Computed values

| crystal | symmetry | case | theory | remark | result |
|---|---|---|---|---|---|
| Ca2CdCuO4 | Cmmm | - | r²SCAN | - | E_mix (ref. CaCuO2 and CaCdO2, both P4/mmm) -7.217 meV per atom |
| Ba4CuIrZn2 | P-6m2 | neutral Ba vacancy (next to 3 Ir and 3 Zn), 32-atom supercell, referenced to the pure elements | optPBE-vdW | doubtful: it includes the strain energy of another functional's geometry | formation energy E_f 2.10 eV |
| AlBaSnZn2(100) | I4mm | 4.6 Å thick layer | rMS-RPBEl | - | density of states within about 0.2 eV of the Fermi energy 0.501 states/eV per atom |
| Nb5IrRh4 | P4/mmm | (110) surface, 6.0 Å film | r²SCAN | - | surface energy σ 2.62 J m-2 |
| pyrite-type iron ditelluride(001) | Pa-3 | 9.3 Å thick layer | HSE06 | doubtful: this k-mesh is coarse for a metal | ionization potential 5.61 eV |
| As3La8PSe4 | R-3m | - | r²SCAN | - | density of states within about 0.4 eV of the Fermi energy 0.421 states/eV per atom |
| GdY3Cu2O8 | Amm2 | - | r²SCAN | - | enthalpy of formation -2.94 eV atom⁻¹ |
| AlAsIn3P2Sb | Ima2 | - | PBEsol | - | enthalpy of formation -0.17 eV atom⁻¹ |